WAmBa₂O₆ (C2/m, no. 12) by r2SCAN+U => net spin moment 0.00 μB/atom
Y₃SbP₂ (P3̄m1, no. 164) by DFT-r2SCAN => real part of the dielectric function at 633 nm 11, imaginary part of the dielectric function at 633 nm 11
MnScC₂ (P6₃/mmc, no. 194) by DFT-r2SCAN => stiffness coefficient c11 324 GPa, stiffness coefficient c12 113 GPa, stiffness coefficient c13 78.2 GPa, stiffness coefficient c33 386 GPa, stiffness coefficient c44 144 GPa
Nb2V (I4/mmm) by DFT-r2SCAN => K_0 153 GPa
Zn₄Ag₅Ca₂ (Immm, no. 71) by DFT-r2SCAN => distance between the nearest silver and zinc atoms 2.58 Å, distance between the nearest calcium and zinc atoms 3.07 Å
CoMgAs (Pnma, no. 62) by DFT-r2SCAN => occupation n_3d per Co atom 8.0, DOS-weighted average of E − E_F over occupied Co 3d states -1.91 eV, occupation n_4s per As atom 1.7, DOS-weighted average of E − E_F over occupied As 4s states -12.36 eV, occupation n_4p per As atom 4.3, DOS-weighted average of E − E_F over occupied As 4p states -4.64 eV
AlN₃H₉Cl₃ (P1̄, no. 2) by r2SCAN+rVV10 => conduction-band density-of-states effective mass 0.41 m_e, conduction band effective density of states N_c at room temperature 6.7e+18 cm⁻³, spacing of the two lowest CBs 1.17 eV, hole effective mass m_h* 6.1 m_e, density-of-states mass m_d* for holes 6.5 m_e, hole effective density of states (Nv) at room temperature 4.1e+20 cm⁻³
InZr₄GeC₂ (P6̄m2, no. 187) by DFT-r2SCAN => K_0 138 GPa